Computed values

Within HSE06 on r²SCAN geometries, a Ga atom (bonded to 5 O at 1.88 to 2.08 Å) in a-In-Ga-O (cation ratio In:Ga = 1:5) (defect-free, quenched sample 7) (remark: such values missed their lab check; a learned potential made the glass) is found to have a quadrupole coupling C_Q of ⁷¹Ga of -9.1 MHz.

Within LAK on r²SCAN geometries, a Ga atom (bonded to 5 O; 3.99 Å from the defect) at an O vacancy (charge 0; the missing O was bonded to 3 Ga; nearest metals Ga at 1.6 Å, Ga at 1.7 Å, Ga at 2.1 Å, Zn at 2.8 Å and Ga at 3.0 Å) in amorphous Ga-Zn oxide (Ga:Zn = 5:1) (remark: such values missed their lab check; a learned potential made the glass) is found to have a quadrupole coupling C_Q of ⁷¹Ga of -16.6 MHz.

A Ga atom (with a share of the trapped electrons; neighbours O at 1.91, 1.93 and 1.96 Å; nearest metal Zn at 2.37 Å; 2.37 Å from the defect) at an O vacancy holding one H (charge -1; as H on metal; the missing O was bonded to 2 Ga and 1 Zn; nearest metals Zn at 1.8 Å, Ga at 1.8 Å, Ga at 2.4 Å, Ga at 3.0 Å and Ga at 3.2 Å) in a-Ga-Zn-O (cation ratio Ga:Zn = 2:1) was studied in LAK on r²SCAN geometries (remark: such values missed their lab check; a learned potential made the glass; it may ionize in a larger cell; metals trap two of the electrons), where its quadrupole coupling C_Q of ⁷¹Ga equals 17.0 MHz and its field-gradient asymmetry η equals 0.87.